Computed values

1. the reaction NH3* → NH2* + H* on Ru(0001) precovered with 2.0 tmm per nm², 1.02 nm² cell, tmm: trimethylenemethane: r2SCAN+rVV10//rev-vdW-DF2 (remark: the same calculation in rev-vdW-DF2 missed its lab check on clean surfaces' barriers) activation energy (Ea) relative to the adsorbed reactant state 1.07 eV, reverse activation barrier from the separately adsorbed products 1.57 eV, ETS(covered) − ETS(clean), both relative to the gas phase 0.21 eV
2. the reaction Mo(N(CH3)2)4* → Mo(CH3NCH2)(N(CH3)2)3* + H* on Mo(110) precovered with 3.4 C2H5 per nm², 1.75 nm² cell: RPBE//rev-vdW-DF2 (remark: the reactant is unbound in this method, so this means little) activation energy (Ea) relative to the adsorbed reactant state 0.51 eV